First-principles data

MoTi$_{3}$ (I4/mmm, No. 139) by DFT (r2SCAN) → calculated E$_{gap}$ 0.00 eV
Mg$_{2}$EuGe$_{2}$ (I4/mmm, No. 139) by PET-OMat-S (machine-learned potential) → Voigt–Reuss–Hill shear modulus 27.88 GPa, modulus of elasticity (Hill average) 70.03 GPa, C11 95.64 GPa, C12 12.88 GPa, C13 33.57 GPa, C33 79.10 GPa
ordered Ba$_{1.5}$Ca$_{0.5}$GeO$_{4}$ (P$\bar{3}$m1, No. 164) by MACE-MPA-0 (machine-learned potential) → C44 37.02 GPa, Voigt-Reuss-Hill Poisson ratio ν$_{VRH}$ 0.281, longitudinal wave speed c$_{L}$ in a polycrystal 4.822 km/s, polycrystalline shear wave velocity 2.659 km/s, elastic Debye temperature θ$_{D}$ 344.8 K
ordered Ni$_{5}$Sn$_{0.5}$Si$_{0.5}$Se$_{2}$ (Cmmm, No. 65), [001] axis strained uniaxially by -2.4% by rev-vdW-DF2 → calculated E$_{gap}$ 0.00 eV
RuTi$_{6}$TeSe (P$\bar{6}$2c, No. 190) by DFT (PBEsol) → cell volume per atom 16.5 Å^3/atom
MgZn3S2Te2 (R3m) by DFT (PBEsol) → cell volume per atom 24.4 Å^3/atom
ordered Ta$_{0.5}$Nb$_{0.5}$Mo$_{6}$ (R$\bar{3}$, No. 148), +1.5% biaxial strain parallel to (0001) by DFT (r2SCAN) → calculated E$_{gap}$ 0.00 eV
Zr3TaNb8 (R3m), +0.5% biaxial strain in the (10-10) plane by hybrid DFT (HSE06) → density of states N(E) averaged over approximately E$_{F}$ ± 0.4 eV 1.286 states/eV per atom, elastic strain energy 0.250 meV/atom, direction-averaged in-plane stress σ$_{ip}$ (positive for tension) 0.465 GPa